DFT results

[HSE06] HB3O5 [#4]: calculated energy band gap = 9.73 eV
[HSE06] LaMoN3 [Pna21]: calculated energy band gap = 1.73 eV
[r2SCAN+rVV10] 3R-copper aluminum oxide: calculated energy band gap = 2.26 eV
[r2SCAN+rVV10] HgAuTe2 [R-3m]: calculated energy band gap = 0.00 eV
[r2SCAN] Ca122 [#139]: calculated energy band gap = 0.00 eV
[HSE06] Mg2SbSe3Br [#164]: calculated energy band gap = 1.50 eV
[G0W0 with spin-orbit coupling] In2TeSe2 [#109]: calculated energy band gap = 2.48 eV
[DD-r2SCANH] TiP2S6 [#43]: calculated energy band gap = 2.81 eV
[r2SCAN+U] Li7Mn20O40 [Cm]: calculated energy band gap = 0.61 eV
[HSE06] silver antimony sulfide [#91]: calculated energy band gap = 0.87 eV; vs measured: AgSbS2 (phase not stated): band gap = 1.73 eV
[r2SCAN+U] CuNiO2 [#12]: calculated energy band gap = 1.15 eV; vs measured: CuNiO2 (phase not stated): band gap = 2.4 eV (sol-gel film, grain size 115 nm)
[r2SCAN] Th2COSe [#156]: calculated energy band gap = 1.38 eV